Computed values

formula & space group & case & theory & remark & result \\
\hline
MoP & P-6m2 & Li in solid solution, Δμi ≤ 0 and vacancy E_f ≥ 0 as the only bounds on the rich limits, no limits from other compounds & RPBE on r2SCAN geometries & the same calculation in r2SCAN missed its lab check; this route is in doubt & equilibrium activation energy of diffusion by Mo vacancies, from its most stable site (Mo-rich) 5.68 eV; equilibrium activation energy of diffusion by Mo vacancies, from its most stable site (P-rich) 4.42 eV \\
Mo3Al & Pm-3n & W in solid solution, Δμi ≤ 0 and vacancy E_f ≥ 0 as the only bounds on the rich limits, no limits from other compounds & optB86b-vdW on r2SCAN geometries & the same calculation in r2SCAN missed its lab check & equilibrium activation energy of diffusion by Mo vacancies, from its most stable site (Mo-rich) 6.57 eV; equilibrium activation energy of diffusion by Mo vacancies, from its most stable site (Al-rich) 6.26 eV \\
MoC & P-6m2 & Au in solid solution, Δμi ≤ 0 and vacancy E_f ≥ 0 as the only bounds on the rich limits, no limits from other compounds & PBEsol on r2SCAN geometries & the same calculation in r2SCAN missed its lab check & equilibrium activation energy of diffusion by Mo vacancies, from its most stable site (Mo-rich) 8.92 eV; equilibrium activation energy of diffusion by Mo vacancies, from its most stable site (C-rich) 8.47 eV \\
Mo2C & Pbcn & Ti in solid solution, Δμi ≤ 0 and vacancy E_f ≥ 0 as the only bounds on the rich limits, no limits from other compounds & optB86b-vdW on r2SCAN geometries & the same calculation in r2SCAN missed its lab check & equilibrium activation energy of diffusion by Mo vacancies, from its most stable site (Mo-rich) 5.42 eV; equilibrium activation energy of diffusion by Mo vacancies, from its most stable site (C-rich) 5.14 eV \\
Mo3Si & Pm-3n & V in solid solution, Δμi ≤ 0 and vacancy E_f ≥ 0 as the only bounds on the rich limits, no limits from other compounds & optB86b-vdW on r2SCAN geometries & the same calculation in r2SCAN missed its lab check & equilibrium activation energy of diffusion by Mo vacancies, from its most stable site (Mo-rich) 5.03 eV; equilibrium activation energy of diffusion by Mo vacancies, from its most stable site (Si-rich) 4.62 eV \\
MoN & Pnma & Cr in solid solution, Δμi ≤ 0 and vacancy E_f ≥ 0 as the only bounds on the rich limits, no limits from other compounds & RPBE on r2SCAN geometries & the same calculation in r2SCAN missed its lab check; the perfect host can distort, which makes this less sure; this route is in doubt & equilibrium activation energy of diffusion by Mo vacancies, from its most stable site (Mo-rich) 2.76 eV; equilibrium activation energy of diffusion by Mo vacancies, from its most stable site (N-rich) 2.32 eV \\